gas-phase reaction ZnMeI → ZnMe + I by PBE0-D3(BJ) -> interatomic distance from zinc to the iodine atom of the leaving ligand in the reactant 2.415 Å, total Mayer-Wiberg bond order to the leaving ligand 0.51, relaxed force constant (1/compliance constant) of the scissile bond 171 N/m, Σq_Bader over the atoms of the leaving ligand, reactant state -0.47 e, bond snapping energy (electronic, unrelaxed fragments) 370 kJ/mol